AM05 predicts that inverse perovskite Sc$_3$InN has a density of states within about 0.4 eV of the Fermi level of 0.459 states/eV per atom.

rVV10 gives NbPd$_2$ [#12] a density of states within about 0.4 eV of the Fermi level of 0.645 states/eV per atom.

DFT (LDA) predicts that TiCrRu6 [P4/mmm] has a density of states within about 0.4 eV of the Fermi level of 1.115 states/eV per atom.

vdW-DF2 predicts that YC2 [Fmmm] has a density of states within about 0.4 eV of the Fermi level of 0.271 states/eV per atom.